Calculated properties

crystal  space group  case  theory  D(E) averaged from about 0.2 eV below to about 0.2 eV above EF [states/eV per atom]  maximum local spin moment [μB]  energy difference ΔE with respect to the unstrained lattice [meV atom⁻¹]  shear stress τ [GPa]
MnPb2  I4/mcm  shear strain of +3% between the [110] and [001] directions  PBEsol  0.678  3.515  1.469  0.686